Simulation summary

r2SCAN gives TiNi6Ga [P4/mmm] (+5.4% shear strain between [100] and [001]) a computed bandgap of 0.00 eV.
HISS predicts that Nb2Re2S7Te [Pm] has a computed bandgap of 1.14 eV.